First-principles data

[r2SCAN] Cu2CdGeSe4 [Pmn21], neutral Cu vacancy, Cu-rich: defect formation energy = 0.2 eV
[HSE06] alpha-AgGaO2 [R-3m], neutral O vacancy, O-rich: defect formation energy = 3.8 eV
[r2SCAN+U] orthorhombic Ti2BaO5 [Pnma, No. 62], neutral oxygen vacancy defect, O-rich growth conditions: defect formation energy = 5.8 eV
[r2SCAN] ZrGe2O6 [P-31m], neutral O vacancy, O-rich: defect formation energy = 5.2 eV
[r2SCAN] rhombohedral Ti2BiNaO6 [R3, No. 146], neutral oxygen vacancy defect, O-rich growth conditions: defect formation energy = 4.7 eV
[r2SCAN] monoclinic ZrSi2O6 [C2/c, No. 15], neutral zirconium vacancy defect, Zr-rich growth conditions: defect formation energy = 16.4 eV
[r2SCAN] orthorhombic AlGa2N3 [Imm2, No. 44], neutral nitrogen vacancy defect, N-rich growth conditions: defect formation energy = 4.6 eV
[HSE06] orthorhombic YAsO3 [Pnma, No. 62], neutral oxygen vacancy defect, O-rich growth conditions: defect formation energy = 4.2 eV
[r2SCAN] CaPtAl2 [Cmcm], neutral Al vacancy, Al-rich: defect formation energy = 2.1 eV
[r2SCAN] trigonal AlGaN2 [P3m1, No. 156], neutral gallium vacancy defect, Ga-rich growth conditions: defect formation energy = 7.5 eV
[r2SCAN] rhombohedral ZrMgO3 [R3c, No. 161], neutral magnesium vacancy defect, Mg-rich growth conditions: defect formation energy = 9.2 eV
[r2SCAN+rVV10] tetragonal GaAg2BSe4 [I-4, No. 82], neutral silver vacancy defect, Ag-rich growth conditions: defect formation energy = 0.4 eV
[r2SCAN] tetragonal IrLaSiN [P4/nmm, No. 129], neutral nitrogen vacancy defect, N-rich growth conditions: defect formation energy = 2.7 eV
[r2SCAN+U] monoclinic VTi2O5 [C2/c, No. 15], neutral vanadium vacancy defect, V-rich growth conditions: defect formation energy = 2.5 eV
[r2SCAN] BaSiN2 [Cmce], neutral N vacancy, N-rich: defect formation energy = 4.6 eV
[r2SCAN] Hf4CuN2 [Cmcm], neutral N vacancy, N-rich: defect formation energy = 4.3 eV
[r2SCAN] tetragonal HgMgTe2 [I-42d, No. 122], neutral mercury vacancy defect, Hg-rich growth conditions: defect formation energy = 2.2 eV
[r2SCAN+D4] Bi3O2S3 [I4/mmm], neutral S vacancy, S-rich: defect formation energy = 0.7 eV
[r2SCAN] orthorhombic Mo3Sc2O12, neutral molybdenum vacancy defect, Mo-rich growth conditions: defect formation energy = 12.2 eV
[LDA] rhombohedral AlCdAsSe [R3m, No. 160], neutral selenium vacancy defect, Se-rich growth conditions: defect formation energy = 2.4 eV
[r2SCAN] defect chalcopyrite Ga2HgSe4, neutral gallium vacancy defect, Ga-rich growth conditions: defect formation energy = 3.6 eV
[r2SCAN] hexagonal Ir2ZrBa3O9 [P63/mmc, No. 194], neutral oxygen vacancy defect, O-rich growth conditions: defect formation energy = 3.2 eV
[r2SCAN] orthorhombic NiNdGe3 [Cmmm, No. 65], neutral nickel vacancy defect, Ni-rich growth conditions: defect formation energy = 1.2 eV
[r2SCAN] trigonal Hg4SeS3 [P3121, No. 152], neutral mercury vacancy defect, Hg-rich growth conditions: defect formation energy = 1.9 eV